First-principles data

LDA gives NiCu in Pm-3m (remark: doubtful) a N(E) within ~0.2 eV of E_F of 1.181 states/eV per atom and a spin polarization near E_F of -29.37 %.
PBE gives Hf₂CoNi₃Si₄ in C222 a N(E) within ~0.2 eV of E_F of 0.518 states/eV per atom, a spin polarization near E_F of 1.25 % and a largest local magnetic moment (spin contribution) of 0.601 μ_B.
PBE gives ZrTaC2 in P4/mmm a N(E) within ~0.2 eV of E_F of 0.289 states/eV per atom and a mean carrier speed at the Fermi energy of 7.491 10⁵ m/s.
PBE predicts that Co₅Ru₃ in P-6m2 has a N(E) within ~0.2 eV of E_F of 1.089 states/eV per atom, a spin polarization near E_F of -45.32 % and a largest local magnetic moment (spin contribution) of 1.717 μ_B.